Computed values

Task: estimate the DFT-HSE06 result for In at the Al position (next to 10 Al and 3 Co) in hexagonal Co2Al5 (P6_3/mmc, No. 194) (1 in 20).
Answer: D(E) averaged from about 0.4 eV below to about 0.4 eV above E_F 0.154 states/eV per atom